Calculated properties

- TiIrBi in F-43m, No. 216: DFT-PBEsol compression modulus 152 GPa
- CrMn₂Ni in Fm-3m, No. 225: DFT-r2SCAN (remark: doubtful) compression modulus 133 GPa
- TaW₅Nb₂ in I4/mmm, No. 139: PET-OMat-S (machine-learned potential) compression modulus 248 GPa
- Ta4NbMo2 in Cmmm: PET-OMat-S (machine-learned potential) compression modulus 205 GPa
- Y₂CoPtC in P4/mmm, No. 123: PET-OMat-S (machine-learned potential) compression modulus 120 GPa
- Li₃YAs₂ in P-3m1, No. 164: PET-OMAD-S (machine-learned potential) compression modulus 54 GPa
- CdSiF6 in Fm-3m: DFT (LDA) compression modulus 95 GPa
- AlSnO₃ in P-31m, No. 162: DFT-PBEsol compression modulus 109 GPa
- BaAuSn in P6₃/mmc, No. 194: PET-MAD-S 1.6 (machine-learned potential) compression modulus 43 GPa
- Ca₃Ga₂Sb₄ in C2/c, No. 15: DFT-PBEsol compression modulus 39 GPa
- Cu₂GaBiO₆ in R3, No. 146: SevenNet-0 (machine-learned potential) compression modulus 135 GPa
- Ca₂BiSbO₆ in C2/m, No. 12: SevenNet-0+D3(BJ) (machine-learned potential) compression modulus 128 GPa
- BaPdInSn2 in I4mm: SevenNet-l3i5 (machine-learned potential) compression modulus 56 GPa
- Cs₃RbAu₂P₂ in Pm, No. 6: DFT-PBEsol compression modulus 20 GPa
- Mn₄ZnGa₃Ge₄ in Amm2, No. 38: MACE-MPA-0 (machine-learned potential) compression modulus 89 GPa
- CsYTe₂ in P-3m1, No. 164: PET-OMat-S (machine-learned potential) compression modulus 26 GPa
- SrAuSi in P6₃/mmc, No. 194: DFT-HSE06 compression modulus 66 GPa
- Sr3PbSe4 in Pmmm: PET-OMat-S (machine-learned potential) compression modulus 39 GPa
- NbSn₂PtSe₈ in P2/m, No. 10: rVV10 compression modulus 37 GPa
- Sc₂SnSi₃O₁₁ in P1, No. 1: SevenNet-l3i5+D3(BJ) (machine-learned potential) compression modulus 45 GPa
- NbRh₂Al in P4/mmm, No. 123: DFT-HSE06 compression modulus 235 GPa
- HfZr₂Ni in P4/mmm, No. 123: DFT-PBEsol compression modulus 124 GPa
- lithium sodium sulfate (NaLiSO₄) in I-4, No. 82: DFT (LDA) compression modulus 48 GPa
- MnCo₂Ni₂ in C2/m, No. 12: DFT-PBEsol compression modulus 133 GPa
- InAl₄GaN₆ in Cm, No. 8: PET-OMAD-S (machine-learned potential) compression modulus 182 GPa
- Zr₂TiN₃ in Immm, No. 71: DFT-PBEsol compression modulus 271 GPa
- CdSb₂ in I4₁22, No. 98: PET-OMAD-S (machine-learned potential) compression modulus 34 GPa
- ScPtCu in I4mm: DFT-PBEsol compression modulus 144 GPa
- Sc4AgZn in P4/mmm: DFT-PBEsol compression modulus 71 GPa
- Ca₂Cu₄Se₃S in Cm, No. 8: DFT-PBEsol compression modulus 76 GPa
- Ba₃Cu₂Cd₂As₄ in P-3m1, No. 164: MACE-MPA-0 (machine-learned potential) compression modulus 49 GPa
- Ga₄SiGeSe₂ in I-4, No. 82: HISS compression modulus 67 GPa